Computed values

HfMo2O8 (P-3m1) was studied in DFT-r2SCAN, where its E_form equals -2.55 eV/atom.